## TiNiSi (F-43m)
PET-OMat-S (machine-learned potential) results
formation energy: -0.8 eV/atom

## MoSiC2 (P63mc)
LAK results
remark: doubtful: it includes the strain energy of another functional's geometry
formation energy: 0.3 eV/atom